Computed values

formula	space group	system	theory	remark	formation enthalpy [eV]
Co3CuTaTi	R3m, no. 160	neutral V_{Ti}, 24-atom host supercell, chemical potentials taken from the elemental phases	PET-OMat-S (machine-learned potential)	-	2.6
Mo2NbS8Ti	Imm2, no. 44	neutral V_{Mo}, 24-atom host supercell, chemical potentials taken from the elemental phases	r²SCAN	doubtful: it includes the strain energy of another functional's geometry	6.2